Simulation summary

ScZr8 (P6/mmm) / MACE-MPA-0 (machine-learned potential) (remark: without LO-TO splitting) / ω_max(Γ): 156 cm^-1
Au2NiSn (P4/nmm) / r2SCAN (remark: without LO-TO splitting) / ω_max(Γ): 200 cm^-1
Cr3GeP (Cmcm) / SevenNet-0 (machine-learned potential) (remark: without LO-TO splitting) / ω_max(Γ): 415 cm^-1
FeCo3 (P63/mmc) / PBEsol (remark: without LO-TO splitting) / ω_max(Γ): 302 cm^-1
MgAuAg (I4mm) / MACE-MPA-0 (machine-learned potential) (remark: without LO-TO splitting) / ω_max(Γ): 210 cm^-1
CdFe2Ti (P4/mmm) / r2SCAN (remark: doubtful: it relaxed to a cell whose proportions differ from the given one's by over 8%; without LO-TO splitting) / ω_max(Γ): 254 cm^-1
MgSn2S2Se (I4mm) / PET-OMAD-S (machine-learned potential) (remark: without LO-TO splitting) / ω_max(Γ): 303 cm^-1
Al2F3 (C2/m) / PET-MAD-S 1.6 (machine-learned potential) (remark: without LO-TO splitting) / ω_max(Γ): 630 cm^-1